Simulation summary

crystal & case & theory & remark & result \\
\hline
F⁻-assisted hydrolysis of the Si–N bond in the silicon nitride cluster model Si(NH2)3-NH2 in aqueous solution & 3 additional explicit water molecules, 1 M etchant, associative pathway, not the lowest path found & ωB97M-V/C-PCM//B3LYP-D4 & this method missed its lab check; ωB97M-V's Si-N barriers are far below those from measured etch rates & ΔG‡ at 25 °C (maximum rise in G from the reactants or any prior minimum) 107.4 kJ/mol \\
Si-O bond breaking by HF(aq) in SiO2 modeled as a Si(OSiH3)(OH)2-OH cluster & microsolvated by 3 extra waters, 1 mol/L etchant, associative route & ωB97M-V/C-PCM//B3LYP-D4 & this method missed its lab check & ΔG‡ at 25 °C (maximum rise in G from the reactants or any prior minimum) 68.0 kJ/mol; log10 of the Eyring rate constant per bond (s⁻¹) at 25 °C and 1 M etchant 0.9 \\